DFT results

formula  symmetry  case  functional  result
TaHfN  #129  -  r2SCAN, from the optical spectrum  intraband plasma energy ħω_p 5.12 eV
NaCl-type BaPo  -  temperature: 300  Boltzmann equation in PET-MAD, on a structure that the potential relaxed and DFT didn't  MLIP-BTE ⟨κ_lat⟩ at room temperature 5.48 W m-1 K-1; lattice thermal conductivity along the most conductive direction at room temperature from the Boltzmann transport equation with a machine-learned potential 5.48 W m-1 K-1; lattice thermal conductivity along the least conductive direction at room temperature (BTE, machine-learned potential) 5.48 W m-1 K-1; κL anisotropy (max/min) at room temperature from the phonon BTE with an ML potential 1.00; directionally averaged lattice thermal conductivity κL of the isotopically pure crystal at room temperature from the phonon BTE with an ML potential 5.49 W m-1 K-1; average phonon linewidth as a percentage of frequency at room temperature from a BTE calculation with a machine learning potential (MLP) 1.23 %
K2GeSe3  P-1  (100) surface  r2SCAN+rVV10  surface formation energy 0.24 J/m^2
Ru2CaC2  #70  temperature: 1600  PET-MAD corrected by r2SCAN, by classical dynamics at 300 K  linear CTE at room temperature (MD, DFT-corrected potential) 7.56 ×10⁻⁶ K⁻¹
ZnMg8N6  #193  -  Boltzmann equation in the hybrid HSE06  relative weight of the Wigner coherence term in κ_lat at room temperature (BTE with the HSE06 hybrid functional) 9.41 %; κL,max/κL,min at room temperature (HSE06, BTE) 1.39; lowest principal lattice thermal conductivity (LTC) at room temperature from an HSE06 phonon BTE calculation 6.90 W m-1 K-1; average phonon linewidth-to-frequency ratio at room temperature from the Boltzmann transport equation with HSE06 2.18 %; average lattice thermal conductivity at room temperature (HSE06) 7.8 W m-1 K-1
Fe3Ge2  R-3m  (10-11) surface  r²SCAN  surface formation energy 1.41 J/m^2
In3Se2S2  #12  -  GGA-PBEsol  total magnetic moment per atom 0.00 μB/atom
Y2AsSe  #166  -  r²SCAN  total magnetic moment per atom 0.00 μB/atom
Sr5Si2N6  #15  (11-1) facet  r²SCAN  surface formation energy 0.90 J/m^2
Hf2YN3  #164  -  r²SCAN  Drude plasma frequency calculated with r2SCAN 6.83 eV; electrical resistivity of a square nanowire 8 nm wide at room temperature (r2SCAN) 28.0 micro-ohm cm; r2SCAN electron-phonon resistivity at 77 K in the Ziman approximation 1.57 micro-ohm cm; Drude momentum relaxation time at room temperature calculated with r²SCAN 6.9 fs; temperature coefficient of resistivity (TCR) due to electron-phonon scattering at room temperature 0.435 % per K; maximum-to-minimum directional resistivity ratio from the r²SCAN functional 1.04
BiAl(BO3)2  C2  -  r²SCAN  total magnetic moment per atom 0.00 μB/atom
Nb7RaO9  #123  -  the Boltzmann equation for a metal (r2SCAN, scaled by Ziman's formula, with PBEsol's spin-orbit correction)  phonon-limited resistivity at 77 K from the Ziman formula (r2SCAN, including any spin-orbit correction) 3.32 micro-ohm cm
BiRhMg  #62  -  r2SCAN+rVV10  total magnetic moment per atom 0.00 μB/atom
Fe4Zr4Si7  #139  (110) facet  r²SCAN  surface formation energy 2.19 J/m^2
Ga2TeS2  #109  -  r2SCANh  enthalpy of formation -0.73 eV atom⁻¹
Cu3BS4  #121  -  r²SCAN  crystallographic density Dx 4.37 g/cm3; signed distance to the hull of all other phases (positive above) -18 meV per atom; cohesive energy 4.10 eV atom⁻¹; density of states at the Fermi level 0.59 per eV per atom
Rb3Se5  #1  -  G0W0 from r2SCAN  calculated minimum direct gap minus fundamental gap from G0W0, excluding exciton binding 0.03 eV
skippenite (Bi2TeSe2)  R-3m  -  r2SCAN with spin-orbit coupling  signed inversion gap at the r2SCAN level (positive if normal, negative if inverted) 0.15 eV
Mg4VO5  I4/m  start: r²SCAN  spin-polarised G0W0 from r2SCAN  energy separation from the CBM up to the lowest empty d state in one-shot GW on r2SCAN 1.60 eV
ordered Cd0.75Zn0.25Se  #215  -  TASK  calculated Eg^dir − Eg (TASK) 0.00 eV
V3GeC  #63  -  r²SCAN  300 K resistivity of 8-nm-wide square nanowires from r2SCAN, corrected for spin-orbit interaction where applicable 36.8 micro-ohm cm; r2SCAN Drude scattering time τ of electrons at room temperature, including any SOC correction 9.9 fs; phonon-limited resistivity at 77 K from the Ziman formula (r2SCAN, including any spin-orbit correction) 5.20 micro-ohm cm; unscreened free-carrier plasma energy (r2SCAN meta-GGA, any SOC correction included) 3.10 eV; (1/ρ)(dρ/dT) of the phonon-limited resistivity at room temperature in r2SCAN with any SOC correction 0.408 % per K; maximum-to-minimum directional resistivity ratio from r2SCAN with any spin-orbit coupling correction 2.77
ZnTi3O  #127  (201) facet  GGA-PBEsol  surface formation energy 2.07 J/m^2
ZrCuSiAs-type MnLaAsO  #129  -  r²SCAN  volume per atom 19.2 A^3/atom
Au7Pd3Li2  #69  -  r2SCAN+rVV10  enthalpy of formation -0.26 eV atom⁻¹
Hf3LiN4  #139  -  r²SCAN  bulk modulus K 243 GPa
Al5C3N  #194  (0001) facet  r²SCAN  surface formation energy 1.00 J/m^2
TaW7  P4/mmm  -  r²SCAN  total magnetic moment per atom 0.00 μB/atom
pyrite-type CdO2  -  -  r2SCANh  calculated electronic band gap 2.84 eV
MoZrO5  #62  -  r2SCANh, of the electrons alone, at long wavelengths  birefringence magnitude 0.208; optical refractive index 1.929
Bi3SrBa4O12  #229  -  r²SCAN  charge-current spin polarization Pj (majority spin positive) 0.00 %; ωp,min over all directions 1.83 eV; ħω_p (largest principal component) 1.83 eV; bulk resistivity times mean free path, ρ0λ 59.6 10⁻¹⁶ Ω m²; ρλ along the best axis 59.6 10⁻¹⁶ Ω m²; ρ0λ along the worst transport axis 59.6 10⁻¹⁶ Ω m²
HoNi2Si3  I4/mmm  -  r2SCAN, from the optical spectrum  intraband plasma energy ħω_p 4.01 eV
In3Pt4Sr2  #64  -  anisotropic Eliashberg theory in r2SCAN  superconducting transition temperature from anisotropic Eliashberg theory with the r2SCAN functional 0.3 K